Calculated properties

diamond cubic Si [Fd-3m], N on Si's site next to interstitial O, charge 0, spin 1/2, about C1 symmetry, nucleus: Si with 4 Si at 2.35 to 2.36 Å, 5.84 Å from the atom with the most spin
functional: HSE06
N↑ − N↓ in the atom's Voronoi cell: 0.018 electrons
PAW-sphere s spin population of the atom: 0.002 electrons
l = 1 component of the spin population in the atom's PAW sphere: 0.006 electrons